Calculated properties

Crystal; Space group; Case; Functional; Remark; Smallest-magnitude principal component of A(²⁷Al) [MHz]; ²⁷Al principal hyperfine constant A_ii (middle in magnitude) [MHz]; Largest-magnitude principal component of A(²⁷Al) [MHz]
2H-AlN; -; Pd atom occupying an Al lattice site, charge +1, spin 1, about C3v symmetry, nucleus: Al with 4 N at 1.87 to 1.93 Å, 3.19 Å from the atom with the most spin, mean of 3 alike; HSE06; the isotropic part lacks core polarization; 2.91; 3.30; 4.52
sapphire (Al₂O₃); -; C atom occupying an O lattice site neighboring a C atom occupying an O lattice site, charge +1, spin 1/2, about C1 symmetry, nucleus: Al with 5 O at 1.86 to 1.97 Å and 1 C at 2.04 Å, 2.78 Å from the atom with the most spin; HSE06; the isotropic part lacks core polarization; 103; 103; 126
antiferrodistortive SrTiO₃; -; O vacancy neighboring an Al atom occupying a Ti lattice site, charge +2, spin 1/2, on the O site with 4 Sr and 2 Ti at a mean 2.49 Å, about C1 symmetry, nucleus: Al with 5 O at 1.78 to 1.85 Å, part of the defect, 1.84 Å from the atom with the most spin; HSE06; "some of the distortion may be the host's own; the isotropic part lacks core polarization"; -30.1; -30.4; -32.5
HfZrO₄; Pc, monoclinic; Y atom occupying a Zr lattice site neighboring an Al atom occupying a Hf lattice site, polar orthorhombic phase, Hf and Zr in alternate (001) planes, charge -1, spin 1/2, about C1 symmetry, nucleus: Al with 6 O at 1.91 to 2.02 Å, part of the defect, 1.93 Å from the atom with the most spin; HSE06; "this charge is never the stable one; the isotropic part lacks core polarization"; -24.0; -26.9; -27.2